compound  symmetry  functional  remark  highest Γ-point phonon frequency [cm-1]
PbBrI  R-3m, rhombohedral  LDA  without LO-TO splitting  141